| crystal | system | functional | remark | result |
|---|---|---|---|---|
| amorphous HfO2 with 6.7 OH per nm² | Hf atom (bonded to 3 N and 5 C, and to O of the surface) of intact adsorbed HfCp(NMe2)3, coverage 0.84 per nm² | HSE06 ΔSCF on r2SCAN+rVV10 geometries | not checked against measurements; one small patch, and a learned potential made the glass; at best metastable, as a reacted form is lower; a bond of the surface opens; less sure for a transition metal in a compound | Hf 4f7/2 binding energy shift with respect to Hf coordinated by 3 N and 5 C in gas-phase CpHf(NMe2)3 0.23 eV |
| (0001) face of hexagonal-phase La2O3 after hydroxylation, with OH at an areal density of 10.0 nm⁻² | Hf atom (in C4H12HfN2; bonded to 2 N, and to 3 O of the surface) of the adsorbed product of the step O-H* + O-Hf(NMe2)3* → (O)2Hf(NMe2)2* + HNMe2 (earlier: Hf(NMe2)4 binds at O-H and loses NMe2 as HNMe2), θ = 0.83 nm⁻² | r2SCAN ΔSCF on r2SCAN+rVV10 geometries | not checked against measurements; one of several forms of this termination; the surface is metastable, as it has a lower form; the product may have lower forms; a little less sure, as it converged slowly; less sure for a transition metal in a compound | Hf 4f7/2 core-level shift referenced to Hf bound to 4 N in gaseous TDMAH -1.72 eV; final-state (screening) part of the Hf 4f7/2 shift (relative to Hf bonded to 4 N in gaseous Hf(NMe2)4) -0.72 eV |